Simulation summary

With harmonic transition-state theory on r²SCAN+rVV10//rev-vdW-DF2, we obtain for the reaction Si(CH3)2* → SiCH3* + CH3* on Al/Cu-terminated η2-CuAl(001) (axes b < c < a) (remark: the same calculation in rev-vdW-DF2 missed its lab check on barriers) a lg(k$_{fwd}$/s⁻¹) at 200 °C of 5.7, a lg(k$_{fwd}$/s⁻¹) at 300 °C of 6.9, a lg(k$_{fwd}$/s⁻¹) at 400 °C of 7.8 and a log10 of the reverse reaction rate per site in s⁻¹ at unit coverages and 300 °C of 2.5.
With harmonic transition-state theory on optB88-vdW//rev-vdW-DF2, we obtain for CoI_ads → Co_ads + I_ads on the (0001) surface of cobalt (remark: the same calculation in rev-vdW-DF2 missed its lab check on barriers) a lg(k$_{fwd}$/s⁻¹) at 200 °C of 11.5, a lg(k$_{fwd}$/s⁻¹) at 300 °C of 11.6, a lg(k$_{fwd}$/s⁻¹) at 400 °C of 11.7 and a log10 of the reverse reaction rate per site in s⁻¹ at unit coverages and 300 °C of 10.7.
With harmonic transition-state theory on rev-vdW-DF2, we obtain for the decomposition of CH$_{3}$C(CH$_{2}$)NC(CH$_{2}$)NCH(CH$_{2}$)CH$_{2}$* into CH$_{2}$CH(CH$_{2}$)NC(CH$_{2}$)NC(CH$_{2}$)CH$_{2}$* and H* over Ni/Si-terminated NiSi(010) (lattice constants ordered b < a < c) (remark: this method missed its lab check on barriers) a lg(k$_{fwd}$/s⁻¹) at 200 °C of 6.0, a lg(k$_{fwd}$/s⁻¹) at 300 °C of 7.0, a lg(k$_{fwd}$/s⁻¹) at 400 °C of 7.7 and a log10 of the reverse reaction rate per site in s⁻¹ at unit coverages and 300 °C of 6.1.
Calculations on the reaction MoO$_{2}$Br$_{2}$* + Al* → MoO$_{2}$Br* + AlBr* on Mo(110) precovered with 14.3 Al per nm² (periodic surface cell of 1.12 square nanometres) with harmonic transition-state theory on rev-vdW-DF2 (remark: this method missed its lab check on clean surfaces' barriers; an adsorbed state may be short-lived; it may split as it lands; may be too fast, as any rise to the separated fragments isn't counted) yield a log10(k$_{f}$/s⁻¹) at 200 °C, per site at unit coverages of 7.6, a log10(k$_{f}$/s⁻¹) at 300 °C, per site at unit coverages of 8.5 and a log10(k$_{f}$/s⁻¹) at 400 °C, per site at unit coverages of 9.2.
With harmonic transition-state theory on RPBE//rev-vdW-DF2, we obtain for the reaction Co(iPr-amd)* → Co(CH3CH(CH3)NC(CH2)NCH(CH3)CH3)* + H* on Co/Si-terminated CoSi2(110) (iPr-amd: N,N'-diisopropylacetamidinate) (remark: a much lower path may exist) a lg(k$_{fwd}$/s⁻¹) at 200 °C of -7.4, a lg(k$_{fwd}$/s⁻¹) at 300 °C of -4.0, a lg(k$_{fwd}$/s⁻¹) at 400 °C of -1.6 and a log10 of the reverse reaction rate per site in s⁻¹ at unit coverages and 300 °C of 3.6.
With harmonic transition-state theory on r²SCAN+rVV10//rev-vdW-DF2, we obtain for the surface step CpIr(cod)* → CpIr(cyclo[CCH$_{2}$CH$_{2}$CHCHCH$_{2}$CH$_{2}$CH])* + H* on the Ir(211) surface (cod: 1,5-cyclooctadiene) (remark: the same calculation in rev-vdW-DF2 missed its lab check on barriers; an adsorbate's ring lies on the surface, and has nearly left its metal; the barrier may be far too high, as the path may not begin at the reactant's lowest pose) a lg(k$_{fwd}$/s⁻¹) at 200 °C of 2.5, a lg(k$_{fwd}$/s⁻¹) at 300 °C of 4.3 and a lg(k$_{fwd}$/s⁻¹) at 400 °C of 5.6.
Calculations on the elementary step Ru(PF$_{3}$)$_{5}$* → Ru(PF$_{3}$)$_{4}$* + PF$_{3}$* on Ru(0001) in the presence of 1.9 preadsorbed PF$_{3}$ per nm² (periodic surface cell of 1.59 square nanometres) with harmonic transition-state theory on rev-vdW-DF2 (remark: this method missed its lab check on clean surfaces' barriers; the saddle is mainly another motion than the bond's breaking; may be too fast, as any rise to the separated fragments isn't counted; further bonds break past the saddle) yield a lg(k$_{fwd}$/s⁻¹) at 200 °C of 7.2, a lg(k$_{fwd}$/s⁻¹) at 300 °C of 7.9 and a lg(k$_{fwd}$/s⁻¹) at 400 °C of 8.4.
With harmonic transition-state theory on optB88-vdW//rev-vdW-DF2, we obtain for the reaction CHCNH2* → CHCNH* + H* on Al/Cu-terminated θ-CuAl2(101) (remark: the same calculation in rev-vdW-DF2 missed its lab check on barriers; the surface itself rearranges) a lg(k$_{fwd}$/s⁻¹) at 200 °C of -0.9, a lg(k$_{fwd}$/s⁻¹) at 300 °C of 1.4, a lg(k$_{fwd}$/s⁻¹) at 400 °C of 3.0, a log10 of the reverse reaction rate per site in s⁻¹ at unit coverages and 300 °C of 2.6 and a log10 of the reactive sticking coefficient at 300 °C of 0.0.